According to DFT-HSE06, Li2TaBiO6 (space group R3) has a lattice parameter along the a axis of 5.202 Å, a c lattice constant of 13.97 Å, a crystal density of 7.606 g/cc and a mean nearest-neighbour (NN) spacing of 1.970 Å.

At the DFT-r2SCAN level, ScHfP2 (space group C2/m) shows a lattice parameter along the a axis of 6.436 Å, a cell length b of 3.714 Å, a c lattice constant of 6.470 Å, a crystal density of 6.497 g/cc, a mean nearest-neighbour (NN) spacing of 2.627 Å and an average distance from Hf to its 6 nearest neighbors of 2.623 Å.

At the DFT-HSE06 level, TiGeN2O (space group Cc) shows a lattice parameter along the a axis of 9.763 Å, a cell length b of 5.987 Å, a c lattice constant of 5.244 Å, a crystal density of 3.565 g/cc, a mean nearest-neighbour (NN) spacing of 1.795 Å and a conventional unit cell angle β of 90.13 degrees.

According to DFT-r2SCAN, ZrIr7 (space group Fm-3m) has a lattice parameter along the a axis of 7.794 Å, a crystal density of 20.16 g/cc and a mean nearest-neighbour (NN) spacing of 2.756 Å.

According to DFT-PBEsol, LaRuSi3 (space group Fmm2) has a lattice parameter along the a axis of 5.989 Å, a cell length b of 5.966 Å, a c lattice constant of 9.915 Å, a crystal density of 6.078 g/cc, a mean nearest-neighbour (NN) spacing of 2.502 Å and an average distance from Ru to its 5 nearest neighbors of 2.358 Å.

At the DFT-r2SCAN level, SnZn4Se5 (space group Imm2) (biaxial ε∥ = +0.5%, (001) plane) shows a lattice parameter along the a axis of 4.053 Å, a cell length b of 21.83 Å, a c lattice constant of 5.695 Å, a crystal density of 5.110 g/cc, a mean nearest-neighbour (NN) spacing of 2.494 Å and a shortest bond length from Zn to its first coordination sphere of 2.434 Å.

According to DFT-r2SCAN, Cs2Na2OIBr (space group I4mm) has a lattice parameter along the a axis of 5.037 Å, a c lattice constant of 18.10 Å, a crystal density of 3.866 g/cc and a mean nearest-neighbour (NN) spacing of 2.821 Å.

At the DFT-r2SCAN level, PdPtAuCu2 (space group Cm) shows a lattice parameter along the a axis of 8.357 Å, a cell length b of 3.925 Å, a c lattice constant of 5.841 Å, a crystal density of 14.58 g/cc, a mean nearest-neighbour (NN) spacing of 2.627 Å and a conventional unit cell angle β of 131.9 degrees.

According to DFT-r2SCAN, PNO (space group Cc) has a lattice parameter along the a axis of 6.548 Å, a cell length b of 6.565 Å, a c lattice constant of 4.611 Å, a crystal density of 2.699 g/cc, a mean nearest-neighbour (NN) spacing of 1.567 Å and a conventional unit cell angle β of 130.8 degrees.

According to DFT-r2SCAN, Nb5Ga (space group P2/m) has a lattice parameter along the a axis of 4.470 Å, a cell length b of 3.442 Å, a c lattice constant of 7.174 Å, a crystal density of 8.458 g/cc, a mean nearest-neighbour (NN) spacing of 2.800 Å and a conventional unit cell angle β of 108.2 degrees.

At the DFT-PBEsol level, KSmSe2 (space group R-3m) (at 1 GPa) shows a lattice parameter along the a axis of 4.234 Å, a c lattice constant of 22.21 Å, a crystal density of 5.019 g/cc, a mean nearest-neighbour (NN) spacing of 2.985 Å, a shortest bond length from Sm to its first coordination sphere of 2.895 Å and a maximum first-shell Sm–neighbour separation r_max of 2.895 Å.

At the r²SCAN+rVV10 level, ordered Sn0.6Ge0.4S2 (space group P-3m1) (biaxial ε∥ = -1.6%, (0001) plane) shows a lattice parameter along the a axis of 3.508 Å, a c lattice constant of 30.02 Å, a crystal density of 4.267 g/cc, a mean nearest-neighbour (NN) spacing of 2.493 Å, a shortest bond length from S to its first coordination sphere of 2.438 Å and a maximum first-shell S–neighbour separation r_max of 2.530 Å.